Task: estimate the PET-OMAD-S (machine-learned potential) result for Zr₂TaRh [P4/mmm, #123].
Answer: lowest optical phonon frequency at Γ (imaginary shown as negative) 110.9 cm-1

Q: What does PET-OMAD-S (machine-learned potential) give for Sc₆As₂S [C2/m, #12]?
A: The lowest optical phonon frequency at Γ (imaginary shown as negative) is 94.44 cm-1.

Q: What does DFT (PBEsol) give for BeHg₄Te₅ [Cm, #8]?
A: The lowest optical phonon frequency at Γ (imaginary shown as negative) is 20.53 cm-1.

Task: estimate the PET-OMat-S+D3(BJ) (machine-learned potential) result for MgCd₄S₅ [I4̄m2, #119].
Answer: lowest optical phonon frequency at Γ (imaginary shown as negative) 41.16 cm-1

Q: What does DFT (PBEsol) give for magnesium hafnate [R3̄, #148]?
A: The lowest optical phonon frequency at Γ (imaginary shown as negative) is 128.0 cm-1.

Task: estimate the DFT (PBEsol) result for V₂MnPd₈ [C2/m, #12] (remark: doubtful).
Answer: lowest optical phonon frequency at Γ (imaginary shown as negative) 93.59 cm-1

Task: estimate the DFT (PBEsol) result for In₂Ga₃P₂Sb₃ [Cm, #8].
Answer: lowest optical phonon frequency at Γ (imaginary shown as negative) 36.24 cm-1

Q: What does MACE-MPA-0 (machine-learned potential) give for Mn₂Sn₃O₈ [C2/m, #12]?
A: The lowest optical phonon frequency at Γ (imaginary shown as negative) is 104.2 cm-1.

Task: estimate the PET-MAD-S 1.6 (machine-learned potential) result for MgRuGa [I4mm].
Answer: lowest optical phonon frequency at Γ (imaginary shown as negative) 174.6 cm-1

Q: What does PET-OMAD-S (machine-learned potential) give for BaAu2AgGa [I-4m2]?
A: The lowest optical phonon frequency at Γ (imaginary shown as negative) is 40.18 cm-1.

Q: What does PET-OMat-S (machine-learned potential) give for Zr₄SiC₂P [P6̄m2, #187]?
A: The lowest optical phonon frequency at Γ (imaginary shown as negative) is 94.24 cm-1.

Task: estimate the PET-OMat-S (machine-learned potential) result for TaNi₂P₂ [P3̄m1, #164].
Answer: lowest optical phonon frequency at Γ (imaginary shown as negative) 132.8 cm-1

Task: estimate the DFT (PBEsol) result for SrMnNiAs₂ [I4̄m2, #119].
Answer: lowest optical phonon frequency at Γ (imaginary shown as negative) 95.05 cm-1

Q: What does DFT (PBEsol) give for LaRhGa [P6₃/mmc, #194]?
A: The lowest optical phonon frequency at Γ (imaginary shown as negative) is 42.98 cm-1.

Q: What does bond-order (force field) give for Cd₅SeTe₄ [Imm2, #44]?
A: The lowest optical phonon frequency at Γ (imaginary shown as negative) is 40.84 cm-1.

Task: estimate the PET-OMat-S (machine-learned potential) result for LaRhNiSnAs [P4/nmm, #129].
Answer: lowest optical phonon frequency at Γ (imaginary shown as negative) -42.00 cm-1

Task: estimate the EAM (force field) result for Ta₃Ag₂ [I4/mmm, #139] (remark: doubtful: it relaxed to a cell whose proportions differ from the given one's by over 8%).
Answer: lowest optical phonon frequency at Γ (imaginary shown as negative) 85.29 cm-1

Task: estimate the DFT (PBEsol) result for Bi₂AsTe [R3̄m, #166].
Answer: lowest optical phonon frequency at Γ (imaginary shown as negative) 53.39 cm-1

Q: What does DFT (PBEsol) give for CdZn₄S₅ [Imm2, #44]?
A: The lowest optical phonon frequency at Γ (imaginary shown as negative) is 52.64 cm-1.

Q: What does MACE-MPA-0 (machine-learned potential) give for Ta₂Ru₃Al [P4/mmm, #123]?
A: The lowest optical phonon frequency at Γ (imaginary shown as negative) is 83.66 cm-1.

Task: estimate the SevenNet-l3i5 (machine-learned potential) result for SrMn₂C₂ [I4/mmm, #139].
Answer: lowest optical phonon frequency at Γ (imaginary shown as negative) 80.02 cm-1

Task: estimate the EAM (force field) result for MoPt₆Ni₅ [Immm, #71].
Answer: lowest optical phonon frequency at Γ (imaginary shown as negative) 53.95 cm-1

Q: What does r2SCAN meta-GGA give for NbCrGaC [P6₃mc, #186]?
A: The lowest optical phonon frequency at Γ (imaginary shown as negative) is 92.06 cm-1.

Q: What does PET-OMat-S (machine-learned potential) give for LiTiFePt [F-43m]?
A: The lowest optical phonon frequency at Γ (imaginary shown as negative) is 149.1 cm-1.

Q: What does PET-MAD-S 1.6 (machine-learned potential) give for Sn3Si6C [Imm2]?
A: The lowest optical phonon frequency at Γ (imaginary shown as negative) is 60.24 cm-1.

Q: What does DFT (PBEsol) give for Cr₂TaNbC₄ [R3̄m, #166]?
A: The lowest optical phonon frequency at Γ (imaginary shown as negative) is 104.5 cm-1.

Q: What does DFT (PBEsol) give for LiCdPSe₄ [I4̄, #82]?
A: The lowest optical phonon frequency at Γ (imaginary shown as negative) is 34.42 cm-1.

Task: estimate the DFT (PBEsol) result for Pt3Pd7 [C2/m].
Answer: lowest optical phonon frequency at Γ (imaginary shown as negative) 69.14 cm-1

Q: What does MACE-MPA-0 (machine-learned potential) give for Ba₂CaRuO₆ [Fm3̄m, #225] (remark: not the ground state)?
A: The lowest optical phonon frequency at Γ (imaginary shown as negative) is -48.98 cm-1.

Q: What does MACE-MPA-0 (machine-learned potential) give for CaIrSn [P4/nmm]?
A: The lowest optical phonon frequency at Γ (imaginary shown as negative) is 72.97 cm-1.

Task: estimate the PET-OMat-S+D3(BJ) (machine-learned potential) result for Ga₆Te₃SeS₂ [Cm, #8].
Answer: lowest optical phonon frequency at Γ (imaginary shown as negative) 41.23 cm-1

Task: estimate the DFT (PBEsol) result for Mg₅PdCu₄ [P4/mmm, #123].
Answer: lowest optical phonon frequency at Γ (imaginary shown as negative) 69.70 cm-1